DFT results

compound, symmetry, system, theory, remark, result
alpha-Al2O3, -, "C–vacancy defect pair (C_Al–V_Al), charge state +1, total spin 3/2, approximate point group C1", r2SCAN on HSE06 geometries, a state with opposed spins is lower; the ground state is unsure, spin population summed over all Al atoms -0.05 electrons; spin population summed over all C atoms 0.00 electrons; spin population summed over all O atoms 3.05 electrons
monoclinic HfO2, P21/c, "Al–F defect pair (Al_Hf–F_i), charge state -1, total spin 1/2, approximate point group C1", r2SCAN on HSE06 geometries, this charge is never the stable one, spin population summed over all Al atoms 0.00 electrons; spin population summed over all F atoms 0.00 electrons; spin population summed over all Hf atoms -0.03 electrons; spin population summed over all O atoms 1.03 electrons